crystal & space group & system & functional & shortest V–N bond length, q = -2 [Å] & V displacement from the ideal lattice site, charge state -2 [Å] & shortest V–N bond length, q = -3 [Å] & V displacement from the ideal lattice site, charge state -3 [Å] \\
\hline
Si2CN4 & Aea2 & vanadium (V, which isn't a vacancy) on C's site & r²SCAN & 1.74 & 1.18 & 1.71 & 1.30 \\